Computed values

Task: estimate the r²SCAN+rVV10//rev-vdW-DF2 result for Ir(CH<sub>2</sub>CHCH<sub>2</sub>)* → Ir(CH<sub>2</sub>CCH<sub>2</sub>)* + H* on Ir(111) precovered with 5.8 N/nm² (slab cell with a surface area of 1.03 nm²) (remark: this method puts whole depositions too far uphill).
Answer: reaction energy E<sub>rxn</sub>, non-interacting separate adsorbates 1.17 eV

Task: estimate the PBE0-D3(BJ) on r²SCAN+rVV10 geometries result for the reaction Si-O + NH3 → Si-NH2 + H-O of one molecule with one Si-O bond in amorphous-phase HfSiO<sub>4</sub> (search over bonds of this kind, lowest result) (remark: the same calculation in r2SCAN+rVV10 missed its lab check on reaction energies; a learned potential made the glass; the search is unsure in glasses with a metal).
Answer: reaction energy ΔE referenced to the isolated molecule and the bare glass, negative if favorable -0.59 eV

Q: What does rev-vdW-DF2 give for AlI<sub>2</sub>* + CuCl* → AlClI<sub>2</sub>* + Cu* over the Al/Cu-terminated (101) face of theta-CuAl<sub>2</sub> (remark: this method puts whole depositions too far uphill)?
A: The reaction energy E<sub>rxn</sub>, non-interacting separate adsorbates is -0.27 eV.

Q: What does RPBE//r²SCAN+rVV10 give for the reaction O-H* + O-Zr(NEt2)3* → (O)2Zr(NEt2)2* + HNEt2 (later ligand exchange; following O-H* + Zr(NEt2)4 → O-Zr(NEt2)3* + HNEt2; the grafted Zr is bonded to one O of the surface) on amorphous SiO<sub>2</sub> with 4.1 × 10¹⁴ OH groups/cm² (A<sub>cell</sub> = 1.45 nm²) (remark: not checked against measurements; may be largely strain; one patch of a glass that a learned potential made)?
A: The energy of the separated products relative to the initial state is -1.11 eV, the reaction energy to the bound products, pre-desorption is -0.34 eV and the desorption energy of the gas-phase product is -0.76 eV.

Task: estimate the rev-vdW-DF2 result for H loss from Ta(CH<sub>3</sub>)* to give Ta(CH<sub>2</sub>)* and H* on the N-terminated (10-11) facet of epsilon-TaN (remark: this method puts whole depositions too far uphill).
Answer: reaction energy E<sub>rxn</sub>, non-interacting separate adsorbates -0.57 eV

Task: estimate the RPBE//rev-vdW-DF2 result for the reaction RhCp(CO)2* + O* → Rh(CO)2* + cyclo[CH(O)CHCHCHCH]* on Rh(211) (remark: this method puts whole depositions too far uphill; a bond is so stretched that an adsorbate may be little more than its pieces).
Answer: reaction energy E<sub>rxn</sub>, non-interacting separate adsorbates 0.67 eV

Q: What does r²SCAN+rVV10//rev-vdW-DF2 give for the reaction Ti(CH3)2* → Ti(CH2)(CH3)* + H* on Si/Ti-terminated C54-TiSi2(131) (axes a < b < c) (remark: this method puts whole depositions too far uphill)?
A: The reaction energy E<sub>rxn</sub>, non-interacting separate adsorbates is 0.61 eV.

Q: What does rev-vdW-DF2 on r²SCAN+rVV10 geometries give for the reaction Si-CH3 + HBr → Si-Br + CH4 of one molecule with one Si-CH3 bond in methyl-terminated OSG (SiCOH) with Me/Si ≈ 0.33 (Si<sub>30</sub>C<sub>10</sub>O<sub>55</sub>H<sub>30</sub> cell) (one typical bond, r = 1.83 Å, θ(Si–C–X) = 110°/111°/111°, nearest neighbors of attacked Si: 3 O and 1 C, of leaving C: 3 H and 1 Si) (remark: the same calculation in r2SCAN+rVV10 missed its lab check on reaction energies; the glass is a bond-switching model)?
A: The E(reacted glass) + E(gas-phase by-product) − E(pristine glass) − E(gas-phase reactant) is -0.88 eV.

Q: What does r²SCAN on r²SCAN+rVV10 geometries give for the reaction Zr-O + HBr → Zr-Br + H-O of one molecule with one Zr-O bond in amorphous ZrO2 (at one 2.01 Å bond picked for a low product, with the attacked Zr bonded to 7 O, and the leaving O to 2 Zr at an angle of 146° to the bond) (remark: the same calculation in r2SCAN+rVV10 missed its lab check on reaction energies; a learned potential made the glass; other bonds change too; the search is unsure in glasses with a metal; the molecule falls apart with no barrier; the attacked bond doesn't fully break)?
A: The reaction energy ΔE referenced to the isolated molecule and the bare glass, negative if favorable is -0.02 eV.

Q: What does r²SCAN on r²SCAN+rVV10 geometries give for the reaction Si-C + H2S → Si-SH + H-C of one molecule with one Si-C bond in amorphous organosilica (SiCOH) with a quarter of its siloxane linkages replaced by Si-CH<sub>2</sub>-Si (represented by Si<sub>32</sub>C<sub>16</sub>O<sub>48</sub>H<sub>32</sub>) (one typical bond, r = 1.85 Å, θ(Si–C–X) = 110°/110°/111°, nearest neighbors of attacked Si: 2 O and 2 C, of leaving C: 2 H and 2 Si) (remark: the same calculation in r2SCAN+rVV10 missed its lab check on reaction energies; the glass is a bond-switching model)?
A: The reaction energy ΔE referenced to the isolated molecule and the bare glass, negative if favorable is 0.63 eV.

Q: What does r²SCAN+rVV10//rev-vdW-DF2 give for AlCl3(a) → AlCl2(a) + Cl(a) on RuAl(110)-Al/Ru (remark: this method puts whole depositions too far uphill; the slab's lower magnetic state isn't used)?
A: The reaction energy E<sub>rxn</sub>, non-interacting separate adsorbates is 0.04 eV.

Q: What does optB88-vdW//rev-vdW-DF2 give for the decomposition of adsorbed Ni(cyclo[C(CHCH<sub>3</sub>)CHCHCHCH]) to an adsorbed nickel atom and adsorbed cyclo[C(CHCH<sub>3</sub>)CHCHCHCH] on the aluminum-terminated (100) surface of NiAl (remark: this method puts whole depositions too far uphill)?
A: The reaction energy E<sub>rxn</sub>, non-interacting separate adsorbates is -0.13 eV.

Task: estimate the RPBE//rev-vdW-DF2 result for the reaction Co(CH3N(CH3)CH2CHN(CH3)CH3)Cl* → CoCl* + CH3N(CH3)CH2CHN(CH3)CH3* on Co(0001) (remark: this method puts whole depositions too far uphill).
Answer: reaction energy E<sub>rxn</sub>, non-interacting separate adsorbates -0.01 eV

Q: What does rev-vdW-DF2 give for the reaction AlI* + H* → Al* + HI* on Al-terminated D023-ZrAl3(110) (remark: this method puts whole depositions too far uphill)?
A: The reaction energy E<sub>rxn</sub>, non-interacting separate adsorbates is 1.45 eV.

Q: What does r²SCAN+rVV10//rev-vdW-DF2 give for the reaction Al(CH3CH(CH2)CH3)(Me-amd)* → Al(CH3CH(CH2)CH3)* + Me-amd* on Al/Cu-terminated η2-CuAl(001) (axes b < c < a) (Me-amd: N,N'-dimethylacetamidinate) (remark: this method puts whole depositions too far uphill)?
A: The reaction energy E<sub>rxn</sub>, non-interacting separate adsorbates is 0.63 eV.

Q: What does rev-vdW-DF2 give for the reaction CH3CH2OH* → CH3CHOH* + H* on Pt(111) (remark: not checked against measurements)?
A: The reaction energy E<sub>rxn</sub>, non-interacting separate adsorbates is -0.29 eV.

Q: What does rev-vdW-DF2 on r²SCAN+rVV10 geometries give for the reaction P-O + HBr → P-Br + H-O of one molecule with one P-O bond in borophosphosilicate glass with three B and two P to 14 Si (modelled as Si28B6P4O75) (at one 1.56 Å bond picked as typical, with the attacked P bonded to 4 O, and the leaving O to 1 P and 1 Si at an angle of 143° to the bond) (remark: the same calculation in r2SCAN+rVV10 missed its lab check on reaction energies; the glass is a bond-switching model; other bonds change too; includes a lasting rearrangement of the glass)?
A: The reaction energy ΔE referenced to the isolated molecule and the bare glass, negative if favorable is 1.09 eV.

Q: What does optB88-vdW//rev-vdW-DF2 give for the reaction CH3OH* → CH2OH* + H* on Ru(0001) precovered with 9.8 CO per nm² (1.02 nm² cell) (remark: not checked against measurements)?
A: The reaction energy E<sub>rxn</sub>, non-interacting separate adsorbates is 0.34 eV.

Q: What does HSE06-D3(BJ)//r²SCAN+rVV10 with a CCSD(T) cluster correction give for the etch step (*Si)Si(OH)3 + H2O(g) → *SiH + Si(OH)4(g) (H2O breaking the last Si-Si back bond; once the site has reacted with 2 H2O) on (2×1)-reconstructed Si<sub>0.5</sub>Ge<sub>0.5</sub>(100) surface with each dimer atom terminated by one hydrogen atom (site: Si, initial bonds (Å): O 1.63, O 1.64, O 1.64, Si 2.35, bond broken: 2.35 Å, cell area: 1.22 nm²) (remark: not checked against measurements; may include the relief of strain in an etched pit; one random arrangement of the alloy)?
A: The relative energy of the separated products (separated reactants = 0) is -1.04 eV, the E(adsorbed products) − E(separated reactants) is -1.54 eV and the desorption energy of the gas-phase product is 0.50 eV.

Task: estimate the r²SCAN+rVV10 result for the etch step *AlF + *O + HF(g) + H2O(g) → *AlF-F + *O-H + H2O(g), where F is shared with Al (HF splitting its H-F bond over AlF and O, with H2O as the proton's relay) on fluorinated α-Al2O3(1-102), with 8.2 terminal F and 8.2 bridging F per nm² (at a site with one Al that starts bonded to O at 1.83, O at 1.85, O at 1.88, O at 1.94, O at 2.00 and F at 1.93 Å, 1.22 nm² cell) (remark: not checked against measurements; other bonds change too; the surface is metastable, as it has a lower form).
Answer: relative energy of the separated products (separated reactants = 0) 0.30 eV and overall reaction energy at the best site identified (reactants and products both separated) -0.70 eV

Q: What does rev-vdW-DF2 on r²SCAN+rVV10 geometries give for the reaction Ge-Ge + H2O → Ge-OH + H-Ge of one molecule with one Ge-Ge bond in amorphous GeSe (mean over 3 typical bonds) (remark: the same calculation in r2SCAN+rVV10 missed its lab check on reaction energies; a learned potential made the glass; many such bonds gave no path; at some sites the attacked bond doesn't fully break; at some sites it includes a lasting rearrangement of the glass)?
A: The reaction energy ΔE referenced to the isolated molecule and the bare glass, negative if favorable is 0.94 eV.

Task: estimate the rev-vdW-DF2//r²SCAN+rVV10 result for the etch step (*N)SiF3 + COF2(g) → *N(COF) + SiF4(g) (COF2 breaking the last Si-N back bond; once the site has reacted with 2 HF; the site also has a dative bond) on (0001)-oriented β-Si<sub>3</sub>N<sub>4</sub> covered by NH<sub>2</sub> and NH species at respective areal densities of 6.0 and 6.0 per nm² (A<sub>cell</sub> = 1.50 nm²) (remark: not checked against measurements; other bonds change too; the by-product is still bonded; the reference surface relaxed to a lower form).
Answer: E(adsorbed products) − E(separated reactants) -1.04 eV and desorption energy of the gas-phase product 0.01 eV

Task: estimate the rev-vdW-DF2 on r²SCAN+rVV10 geometries result for the reaction Se-Se + H2O → Se-OH + H-Se of one molecule with one Se-Se bond in amorphous-phase As<sub>2</sub>Se<sub>3</sub> (at one 2.46 Å bond picked for a low transition state, with the attacked Se bonded to 1 As and 1 Se, and the leaving Se to 1 As and 1 Se at an angle of 80° to the bond) (remark: the same calculation in r2SCAN+rVV10 missed its lab check on reaction energies; a learned potential made the glass).
Answer: reaction energy ΔE referenced to the isolated molecule and the bare glass, negative if favorable 0.96 eV

Q: What does RPBE//rev-vdW-DF2 give for the reaction Ni(EtCp)2* → Ni(EtCp)* + (EtCp)* on Ni(111) (remark: this method puts whole depositions too far uphill)?
A: The reaction energy E<sub>rxn</sub>, non-interacting separate adsorbates is -1.42 eV.

Q: What does rev-vdW-DF2//r²SCAN+rVV10 give for the ligand transfer F* + TiCl4 → Cl* + TiFCl3, which hands Cl to a top In atom (originally bonded to 6 F; already with 2 Cl in place of as many F) on InF<sub>3</sub> (01-12) (1.17 nm² slab cell) (remark: not checked against measurements; the ligand ends on another atom)?
A: The ΔE<sub>r</sub> from isolated reactants to desorbed products is -0.26 eV.

Task: estimate the PBE0-D3(BJ) on r²SCAN+rVV10 geometries result for the reaction Sn-O + NH3 → Sn-NH2 + H-O of one molecule with one Sn-O bond in amorphous-phase ZnSnO<sub>3</sub> (averaged over 3 representative bonds) (remark: the same calculation in r2SCAN+rVV10 missed its lab check on reaction energies; a learned potential made the glass; the search is unsure in glasses with a metal; at some sites the attacked bond doesn't fully break; at some sites the energy may include a settling of the glass; at some sites it includes a lasting rearrangement of the glass).
Answer: reaction energy ΔE referenced to the isolated molecule and the bare glass, negative if favorable 1.53 eV

Q: What does RPBE//rev-vdW-DF2 give for the reaction Ti(CH3CH(CH3)O)4* → Ti(CH3CH(CH3)O)3(CH3C(CH3)O)* + H* on Si/Ti-terminated Ti5Si3(0001) (remark: this method puts whole depositions too far uphill; the program warned about an electronic state)?
A: The reaction energy E<sub>rxn</sub>, non-interacting separate adsorbates is 0.04 eV.

Task: estimate the r²SCAN+rVV10//rev-vdW-DF2 result for the reaction SiH3Cl* → SiH2Cl* + H* on Si-terminated NbSi2(10-12) precovered with 6.5 Br per nm² (1.53 nm² cell) (remark: not checked against measurements; the surface itself rearranges).
Answer: reaction energy E<sub>rxn</sub>, non-interacting separate adsorbates 0.04 eV

Q: What does optB88-vdW//rev-vdW-DF2 give for the reaction Mo(N(CH3)2)2* → Mo(CH3NCH2)(N(CH3)2)* + H* on Mo/Si-terminated tetragonal MoSi2(110) (remark: this method puts whole depositions too far uphill)?
A: The reaction energy E<sub>rxn</sub>, non-interacting separate adsorbates is 0.08 eV.

Task: estimate the rev-vdW-DF2//r²SCAN+rVV10 result for the reaction C2H5* + H* → C2H6(g) (recombinative desorption) at two top atoms that face each other across a trough (In-C2H5 and Sb-H) on otherwise adsorbate-free InSb(110) surface (in-plane supercell area 1.80 nm²) (remark: not checked against measurements).
Answer: reaction energy including product desorption -1.06 eV, E<sub>rxn</sub>, adsorbed final state, no desorption -1.27 eV and desorption energy of the gaseous product 0.21 eV

Task: estimate the r²SCAN+rVV10 result for the reaction W-O + H2O → W-OH + H-O of one molecule with one W-O bond in amorphous-phase WO<sub>3</sub> (typical W–O site, d = 1.69 Å, attacked W coordinated by 5 O, leaving O coordinated by 1 W) (remark: this method missed its lab check on reaction energies; a learned potential made the glass; its cells are open ones, with large voids; the search is unsure in glasses with a metal; the attacked bond doesn't fully break).
Answer: reaction energy ΔE referenced to the isolated molecule and the bare glass, negative if favorable -0.30 eV

Q: What does optB88-vdW//rev-vdW-DF2 give for the reaction Sc(cyclo[C(CH2)CHCHCHCH])* → Sc* + cyclo[C(CH2)CHCHCHCH]* on Sc/Si-terminated ScSi(010) (axes c < a < b) (remark: this method puts whole depositions too far uphill)?
A: The reaction energy E<sub>rxn</sub>, non-interacting separate adsorbates is 1.01 eV.